DFT results

Ge4P5N3 in R3; optB88-vdW (remark: doubtful: the cell and its end members may not have kept one structure); ΔH_mix relative to GeN2 (Pa-3) and GeP2 (Pa-3) 130.8 meV per atom